First-principles data

Nb<sub>3</sub>PbS<sub>6</sub> in P6<sub>3</sub>/mcm, no. 193, r²SCAN geometry by LAK -> ballistic conductance per area (across the (0001) plane) 0.0486 ×10¹⁵ S/m², ballistic conductance per area (across the (10-10) plane) 0.241 ×10¹⁵ S/m², ballistic conductance per area (across the (11-20) plane) 0.242 ×10¹⁵ S/m², ballistic conductance per area (across the (10-11) plane) 0.228 ×10¹⁵ S/m²
HfOs2 in P63/mmc, r2SCAN structure by LAK -> ballistic conductance per area (across the (0001) plane) 0.607 ×10¹⁵ S/m², ballistic conductance per area (across the (10-10) plane) 0.392 ×10¹⁵ S/m², ballistic conductance per area (across the (11-20) plane) 0.396 ×10¹⁵ S/m², ballistic conductance per area (across the (10-11) plane) 0.463 ×10¹⁵ S/m²
CaHg<sub>3</sub> in P6<sub>3</sub>/mmc, no. 194, r²SCAN geometry by r²SCAN -> ballistic conductance per area (across the (0001) plane) 0.627 ×10¹⁵ S/m², ballistic conductance per area (across the (10-10) plane) 0.553 ×10¹⁵ S/m², ballistic conductance per area (across the (11-20) plane) 0.571 ×10¹⁵ S/m², ballistic conductance per area (across the (10-11) plane) 0.615 ×10¹⁵ S/m²
Cu<sub>4</sub>Hf<sub>3</sub>Si<sub>2</sub> in P-62m, no. 189, r²SCAN geometry by LAK -> ballistic conductance per area (across the (0001) plane) 0.279 ×10¹⁵ S/m², ballistic conductance per area (across the (10-10) plane) 0.270 ×10¹⁵ S/m², ballistic conductance per area (across the (11-20) plane) 0.266 ×10¹⁵ S/m², ballistic conductance per area (across the (10-11) plane) 0.291 ×10¹⁵ S/m²
bcc Tl, r²SCAN geometry by LAK (remark: the lattice has imaginary phonons at 295 K in one or more functionals) -> ballistic conductance per area (across the (001) plane) 0.735 ×10¹⁵ S/m², ballistic conductance per area (across the (110) plane) 0.782 ×10¹⁵ S/m², ballistic conductance per area (across the (111) plane) 0.743 ×10¹⁵ S/m²
BaPb<sub>6</sub>Rh<sub>3</sub> in Cmcm, no. 63, at the r2SCAN equilibrium geometry, lattice constants ordered c < a < b by HSE -> ballistic conductance per area (across the (001) plane) 0.428 ×10¹⁵ S/m², ballistic conductance per area (across the (100) plane) 0.267 ×10¹⁵ S/m², ballistic conductance per area (across the (010) plane) 0.0938 ×10¹⁵ S/m², ballistic conductance per area (across the (110) plane) 0.258 ×10¹⁵ S/m², ballistic conductance per area (across the (101) plane) 0.399 ×10¹⁵ S/m², ballistic conductance per area (across the (011) plane) 0.423 ×10¹⁵ S/m²
KSn2 in P63/mmc, r2SCAN structure by r2SCAN + spin-orbit coupling -> ballistic conductance per area (across the (0001) plane) 0.360 ×10¹⁵ S/m², ballistic conductance per area (across the (10-10) plane) 0.418 ×10¹⁵ S/m², ballistic conductance per area (across the (11-20) plane) 0.436 ×10¹⁵ S/m², ballistic conductance per area (across the (10-11) plane) 0.438 ×10¹⁵ S/m²
AuClTe<sub>2</sub> in Cmcm, no. 63, r²SCAN geometry, a < c < b setting by GGA-PBEsol (remark: without dispersion, so weakly bound layers or chains may lie too far apart; its Fermi surface is small, so slight doping could change this greatly) -> ballistic conductance per area (across the (001) plane) 0.0510 ×10¹⁵ S/m², ballistic conductance per area (across the (100) plane) 0.0596 ×10¹⁵ S/m², ballistic conductance per area (across the (010) plane) 0.00735 ×10¹⁵ S/m², ballistic conductance per area (across the (110) plane) 0.0566 ×10¹⁵ S/m², ballistic conductance per area (across the (101) plane) 0.0618 ×10¹⁵ S/m², ballistic conductance per area (across the (011) plane) 0.0417 ×10¹⁵ S/m²
IrSc<sub>2</sub> in Fd-3m, no. 227, r²SCAN geometry by HSE -> ballistic conductance per area (across the (001) plane) 0.227 ×10¹⁵ S/m², ballistic conductance per area (across the (110) plane) 0.237 ×10¹⁵ S/m², ballistic conductance per area (across the (111) plane) 0.240 ×10¹⁵ S/m²
HgSr in Pm-3m, no. 221, r²SCAN geometry by LAK -> ballistic conductance per area (across the (001) plane) 0.497 ×10¹⁵ S/m², ballistic conductance per area (across the (110) plane) 0.556 ×10¹⁵ S/m², ballistic conductance per area (across the (111) plane) 0.589 ×10¹⁵ S/m²
La<sub>3</sub>Pd<sub>4</sub>Zn<sub>4</sub> in Immm, no. 71, r2SCAN-optimized geometry with lattice parameters a < b < c by r2SCAN + spin-orbit coupling -> ballistic conductance per area (across the (111) plane) 0.479 ×10¹⁵ S/m²
Al<sub>2</sub>Pd in Fm-3m, no. 225 by GGA-PBEsol (remark: not checked against measurements) -> ballistic conductance per area (across the (001) plane) 0.969 ×10¹⁵ S/m², ballistic conductance per area (across the (110) plane) 0.928 ×10¹⁵ S/m², ballistic conductance per area (across the (111) plane) 0.981 ×10¹⁵ S/m², ballistic conductance per area (mean over all planes) 0.960 ×10¹⁵ S/m²
AgCa in Cmcm, no. 63 by LAK (remark: not checked against measurements) -> ballistic conductance per area (across the (111) plane) 0.593 ×10¹⁵ S/m², ballistic conductance per area (mean over all planes) 0.568 ×10¹⁵ S/m²
AuGeLi<sub>2</sub> in F-43m, no. 216, r²SCAN geometry by GGA-PBEsol -> ballistic conductance per area (across the (001) plane) 0.683 ×10¹⁵ S/m², ballistic conductance per area (across the (110) plane) 0.677 ×10¹⁵ S/m², ballistic conductance per area (across the (111) plane) 0.688 ×10¹⁵ S/m²
In<sub>2</sub>PdSr in Cmcm, no. 63, r²SCAN geometry, a < c < b setting by r²SCAN -> ballistic conductance per area (across the (001) plane) 0.472 ×10¹⁵ S/m², ballistic conductance per area (across the (100) plane) 0.388 ×10¹⁵ S/m², ballistic conductance per area (across the (010) plane) 0.337 ×10¹⁵ S/m², ballistic conductance per area (across the (110) plane) 0.383 ×10¹⁵ S/m², ballistic conductance per area (across the (101) plane) 0.412 ×10¹⁵ S/m², ballistic conductance per area (across the (011) plane) 0.447 ×10¹⁵ S/m²
Hf2Ni2Sn in P42/mnm, r2SCAN structure by r²SCAN -> ballistic conductance per area (across the (001) plane) 0.331 ×10¹⁵ S/m², ballistic conductance per area (across the (100) plane) 0.233 ×10¹⁵ S/m², ballistic conductance per area (across the (110) plane) 0.224 ×10¹⁵ S/m², ballistic conductance per area (across the (101) plane) 0.298 ×10¹⁵ S/m², ballistic conductance per area (across the (111) plane) 0.282 ×10¹⁵ S/m²